First-principles data

amorphous Ga-Zn oxide (Ga:Zn = 1:5), metal with a share of the trapped electrons at an O vacancy holding one H (charge -1; with two electrons trapped on metals) by LAK ΔSCF on r2SCAN geometries (remark: not checked against measurements; a learned potential made the glass; without the cell's charged background, about 0.2 eV higher per unit of positive charge; some sites may ionize in a larger cell; some sites aren't minima in HSE06; most sites are probably less stable than at charge +1) => Zn 2p ⟨ΔE_b⟩ over 31 Zn sites (zero at the mean Zn binding energy of the film without defects) -0.09 eV, minimum Zn 2p core-level binding-energy shift over 31 Zn sites (relative to the Zn mean in the defect-free film) -0.72 eV, Zn 2p BE shift vs. the defect-free film's Zn mean (highest of 31 sites occupied by Zn) 0.59 eV, ΔE_B(Zn 2p) relative to the Zn average in the defect-free film (mean of the 3 sites coordinated to 2 O) 0.07 eV, Zn 2p XPS binding energy shift from the zinc average of the defect-free film, mean of the 6 sites coordinated to 2 O and 1 H 0.15 eV, ΔE_B(Zn 2p) relative to the Zn average in the defect-free film (mean of the 19 sites coordinated to 3 O) -0.20 eV
amorphous multicomponent oxide with In, Ga and Zn cations in a mole ratio of 1:3:2, Zn atom (with a share of the trapped electrons; neighbours O at 1.98, 2.02 and 2.10 Å; nearest metal Ga at 2.47 Å; 1.61 Å from the defect) at an O vacancy with one H 3.9 Å away (charge -1; as H on metal; the missing O was bonded to 1 Ga and 3 Zn; the metals nearest to the vacant site are Ga at 1.6 Å, Zn at 1.6 Å, Ga at 2.0 Å, Ga at 3.2 Å and Ga at 3.3 Å) by LAK ΔSCF on r2SCAN geometries (remark: not checked against measurements; a learned potential made the glass; it may ionize in a larger cell; metals trap two of the electrons, and in HSE06 such forms are almost never as stable as charge +1; without the cell's charged background, about 0.2 eV higher per unit of positive charge) => Zn 2p binding energy relative to the average for zinc in the defect-free film -0.61 eV